free-standing α-Al2O3(01-12) slab (corundum, R-3c) with 8 cation layers, hkl in the 4.8 × 4.8 × 13.0 Å setting, 2×2 supercell, unpassivated, 1 La-substituted Al sites per 97 Å² cell, dopants in the centre of the film by r2SCAN+rVV10 (remark: not checked against measurements) -> solution energy (taking up hexagonal La2O3 and giving off corundum) 4.268 eV per La, magnitude of the dopant-induced change in the vacuum potential step across the slab 0.30 eV
MgO, Mg-site vacancy, overall spin moment 1 μB when the defect charge is -1, 0 μB when it is -2 by HISS -> mass-weighted atomic displacement between the relaxed -1 and -2 charge states 1.69 amu^½ Å, largest atomic displacement between the -1 and -2 charge states 0.16 Å
Ir_i in amorphous La2Si2O7, defect charge -1, E_F at mid-gap, mean over cells (lowest-energy site in each) by PBEsol on r2SCAN geometries (remark: not checked against measurements; a learned potential made the glass) -> solution energy relative to bulk Ir 3.87 eV, solution energy relative to a free Ir atom -4.51 eV
monoclinic HfO2, defect pair of a W dopant on a Hf site and a Hf-site vacancy, overall spin moment 0 μB when the defect charge is -2, 1 μB when it is -3 by DD-r2SCAN + one-dimensional multiphonon theory with HSE06 coupling (remark: such values missed their lab check badly, and real capture can be far faster) -> direct multiphonon-emission cross section for conduction-band electron capture at room temperature, q = -2 1.3e-23 cm²
orthorhombic MgZnO2 in #26, Bi dopant on a Zn site, atomically ordered alloy by HSE06 (remark: a further charge may be stable) -> max. stable charge state q 3 e, lowest charge state that is stable 0.00 e
the aqueous cleavage of the Si-C bond of SiF3-CH=CH2 (a cluster model of a low-k film, as made or after a plasma) by acid hydrolysis with H3O⁺, 3 further explicit waters, etchant at 1 mol/L, associative path by r2SCAN-D4/SMD//B3LYP-D4 (remark: this method missed its lab check; no saddle was found, so a constrained structure stands in for it; in ωB97M-V/SMD it lies below a neighboring minimum, so is no barrier from that side; probably too high, as the hydronium must stay beside the bond) -> Gibbs energy of activation Δ‡G for TS1 measured from the isolated reactants (formation of the Si-O bond, 25 °C) 51.8 kJ/mol
GaN, Pt dopant on a Ga site, q = +1, S = 1, approx. Cs point group by PBEsol on HSE06 geometries (remark: the ground state is unsure) -> total net spin on gallium atoms 0.11 electrons, total net spin on nitrogen atoms 1.06 electrons, total net spin on platinum atoms 0.83 electrons
YAG (Y3Al5O12) in #230, Be dopant on an Y site by r2SCAN (remark: this charge state isn't settled) -> Bader charge on Be for defect charge state q = +2 1.78 e, Bader charge on Be for defect charge state q = -1 1.77 e
4H-SiC in P63mc, Au on Si's site, 4H polytype, charge +1, spin 1, on the hexagonal site of Si, about Cs symmetry, nucleus: Si with 4 C at 1.86 to 1.88 Å, 1.86 Å from the atom with the most spin, mean of 2 alike by PBEsol on HSE06 geometries (remark: the ground state is unsure; the isotropic part lacks core polarization) -> ²⁹Si isotropic hf coupling (A_xx + A_yy + A_zz)/3 4.56 MHz, anisotropic ²⁹Si hyperfine constant b (A∥ = a + 2b) -0.27 MHz
cubic ZnS in #216, P_S at the perfect screw dislocation, Burgers vector 1/2⟨110⟩, line along ⟨110⟩, core structure: shuffle set, in the middle of a six-membered ring, one defect per 15.2 Å of line by r2SCAN (remark: this method missed its lab check in Si) -> defect–dislocation binding energy for q = -1, positive for attraction 0.15 eV, defect–dislocation binding energy for q = +1, positive for attraction 1.37 eV, defect–dislocation binding energy for q = 0, positive for attraction 0.44 eV
α-quartz SiO2 in P3221, Ge on Si's site next to Sn on Si's site, charge -1, spin 1/2, about C1 symmetry, nucleus: Sn with 4 O at 1.97 to 2.08 Å, part of the defect and with the most spin by HSE06 (remark: a lower, rearranged state exists; the isotropic part lacks core polarization) -> smallest-magnitude principal value of the ¹¹⁹Sn hyperfine tensor -12903 MHz, intermediate-magnitude principal component of the tin-119 hyperfine interaction -12974 MHz, A(¹¹⁹Sn) principal value (largest in magnitude) -13458 MHz
(10-10) LaCl3 surface, reaction La(dmae)2* + Cl* → La vacancy + LaCl(dmae)2(g) (dmae = 2-dimethylaminoethoxide) at a top La atom (originally bonded to 8 Cl), surface area of 1.96 nm² per cell by ωB97M-V//r2SCAN+rVV10 (remark: not checked against measurements) -> energy change on desorption of the etch product 5.71 eV
orthorhombic TiSi in #62, cleavage fracture on (110) planes, FeB structure type (axes b < c < a), 0.47 Å gap between the cut planes, Ti termination on both surfaces by r2SCAN -> surface broken bond density D_b 32.3 per nm², P-wave modulus perpendicular to the plane 332 GPa
(2×2) phase of fcc-site O on Ir(111) at 1/4 ML coverage, Nb atom (in Cl4Nb; bonded to 4 Cl, and to O and 2 Ir of the surface) of reacted NbCl5 (split into Cl4Nb (on Ir and O) and Cl (on Ir)), adsorbate coverage of 0.98 per nm² by r2SCAN ΔSCF on r2SCAN+rVV10 geometries (remark: its lab check passed, but had no case like this; its calibration, in a metal, may not carry over; other products may be lower; less sure for a transition metal in a compound) -> E_B(Nb 3d5/2) (E_F = 0, calibrated to one experimental line) 204.98 eV
TiBr2* → TiBr* + Br* on the Si/Ti-terminated C54-TiSi2(131) surface (lattice parameters a < b < c) by harmonic transition-state theory on rev-vdW-DF2 (remark: this method missed its lab check on barriers; the saddle has no imaginary mode on a rigid slab) -> log10(k_f/s⁻¹) at 200 °C 2.6, log10(k_f/s⁻¹) at 300 °C 4.3, log10(k_f/s⁻¹) at 400 °C 5.6, log10 of the backward rate constant in site⁻¹ s⁻¹ at 300 °C and unit coverages 10.6
SiO2/Si3N4 stack, Si atom (bonded to 3 N at 1.82 to 1.93 Å; 5.5 Å from the defect's centre; 2.1 Å into the amorphous Si3N4 from the interface) at a Si dangling bond (backed by three N) with Al in place of the Si (charge -3; spin moment 1 μB; 2.1 Å into the amorphous Si3N4 from the interface) in a stack by r2SCAN ΔSCF on HSE06 geometries (remark: atoms' shifts narrowly missed their lab check; one small model of the interface; the mean of any spin-split line; the frozen core made Si's shifts 12% too large in test molecules) -> Si 2p CLS vs. the same atom with the defect absent -4.04 eV
monoclinic Al7BN8 in #8, Bi dopant on an Al site, ordered alloy, Wyckoff position 4b coordinated by 4 N atoms at 1.88 Å on average, using elemental reservoirs by r2SCAN with HSE06 band edges (remark: not checked against measurements) -> defect formation energy at mid-gap 7.20 eV, favored charge state for the Fermi level at the gap center 0.00 e
(010) 180° domain wall in orthorhombic Pca21 Hf0.750Zr0.250O2, wall type with switched tetragonal distortion and zero relative shift of the polar layers, equivalent locally to Pbca, one random distribution of the cations, 168 sites in the model by r2SCAN on r2SCAN+rVV10 geometries (remark: not checked against measurements) -> domain wall energy density -26 mJ/m², mean barrier to shift the flat wall by one step, oxygen-stays-in-tetrahedron path 612 mJ/m²
am-InGaZnO4, H atom (neighbours Zn at 1.53 Å (which has 2 O); nearest O at 2.53 and 2.85 Å) at an O vacancy holding one H (charge 0; as H on metal; the missing O was bonded to 1 Ga and 2 Zn; nearest metals Zn at 1.8 Å, Ga at 1.9 Å, Zn at 2.0 Å, Zn at 2.7 Å and Zn at 3.3 Å) by HSE06 on r2SCAN geometries (remark: not checked against measurements; a learned potential made the glass; it may ionize in a larger cell; this form is never the stable one in HSE06) -> isotropic hyperfine coupling a_iso(¹H) 139 MHz, smallest-magnitude eigenvalue of the ¹H hyperfine matrix 136 MHz, middle eigenvalue of the ¹H hyperfine matrix (ordered by magnitude) 138 MHz, principal ¹H hyperfine coupling constant of greatest magnitude 144 MHz
zero-bias MIM junction of FE Hf0.5Zr0.5O2(001) (Pca2_1) with W(110) on both sides, single-domain ordered alloy film of 8 cation planes at a biaxial strain of +2%, atomically sharp contacts to bcc tungsten strained to match it, polarization with respect to the cubic fluorite phase by RPBE on r2SCAN+rVV10 geometries (remark: the same calculation in r2SCAN+rVV10 missed its lab check; includes any change in the interface's bonding) -> change in the interfacial barrier E_C − E_F on ferroelectric switching (P away from minus toward the electrode) -0.61 eV
monoclinic ZrO2, Ba dopant on a Zr site, charge -1, spin 1/2, about C1 symmetry, nucleus: Zr with 7 O at 2.02 to 2.35 Å, 2.14 Å from the atom with the most spin by DD-PBE0 on HSE06 geometries (remark: this charge is never the stable one) -> ⁹¹Zr quadrupole coupling constant C_Q -25.9 MHz, ∫(ρ↑ − ρ↓) dV over the atom's Voronoi cell 0.003 electrons
amorphous In-Ga-Zn oxide (In:Ga:Zn = 3:2:1), H atom (neighbours Zn at 1.74 Å (which has 4 O), Zn at 1.80 Å (4 O); nearest O at 2.55 and 2.60 Å) at an O vacancy with one H 2.8 Å away (charge 0; as H on metal; the missing O was bonded to 1 In, 1 Ga and 2 Zn; the metals nearest to the vacant site are Ga at 2.0 Å, In at 2.0 Å, Zn at 2.2 Å, Zn at 2.5 Å and In at 3.6 Å) by HSE06 on r2SCAN geometries (remark: not checked against measurements; a learned potential made the glass; it may ionize in a larger cell; this form is never the stable one in HSE06) -> isotropic hyperfine coupling a_iso(¹H) 89 MHz, smallest-magnitude eigenvalue of the ¹H hyperfine matrix 87.0 MHz, middle eigenvalue of the ¹H hyperfine matrix (ordered by magnitude) 87.0 MHz, principal ¹H hyperfine coupling constant of greatest magnitude 93.0 MHz
tetragonal Ta4N3 in #139, Al dopant on a N site, defect rock-salt structure with ordered vacancies, lowest of the crystallographically distinct sites by r2SCAN -> Al Bader charge 0.18 e, magnetic moment on the Al atom 0 μ_B, trace of the relaxation volume tensor 13.6 Å3, shortest Al-Ta interatomic distance 2.41 Å, shortest Al-N interatomic distance 3.13 Å
amorphous Ga-Zn oxide (Ga:Zn = 1:1), O atom (bonded to 2 Ga and 1 Zn; 3.39 Å from the defect) at interstitial H (charge -1; as a hydroxyl; nearest metals Zn at 2.5 Å, Zn at 2.6 Å, Zn at 3.0 Å, Ga at 3.0 Å and Zn at 3.2 Å) by r2SCAN (remark: not checked against measurements; a learned potential made the glass; metals trap two of the electrons; without the cell's charged background, about 0.2 eV higher per unit of positive charge; with the core hole its sign may differ) -> O 1s BE shift (initial state only) vs. mean O BE of the defect-free film -0.24 eV, O 1s binding energy shift in the initial-state approximation, relative to the same atom without the defect 0.10 eV